Formula	Symmetry	Case	Method	Remark	Result
ZrNbWO₆(AsO₄)	P2, monoclinic	carriers: holes	hybrid DFT (HSE06)	or more	mh* in the heaviest direction (HSE06) 50 m_0
LiBa₄CeCd₄P₇	R3m, rhombohedral	-	DFT (r2SCAN)	-	shear modulus μ 33 GPa; tensile modulus 83 GPa
AgMgBe₂AlTe₅	P1, triclinic	-	r2SCAN+rVV10	-	volume per atom 27.4 A^3/atom
lanthanum aluminum silicide LaAl₂Si₂	P3̄m1, trigonal	-	DFT (r2SCAN)	-	mass density 3.80 g/cc; energy above the convex hull of competing phases -6 meV/atom; E_coh 4.55 eV/atom; density of states at the Fermi level 0.36 per eV per atom